| compound | space group | system | method | result |
|---|---|---|---|---|
| CuInGa4O8 | F-43m, cubic | neutral gallium monovacancy (VGa), 28-atom simulation cell | DFT-PBEsol | mean density of states in a window of roughly ±0.4 eV centred on E_F 0.298 states/eV per atom; spin polarization P close to the Fermi level -60.04 %; total magnetization of the cell 3 Bohr magnetons; largest single-site spin moment (m_max) 0.689 Bohr magnetons |
| (100)-oriented HgTl4S2 surface | P-1, triclinic | 15.5-Å-thick slab | vdW-DF-C09 | EA 3.24 eV |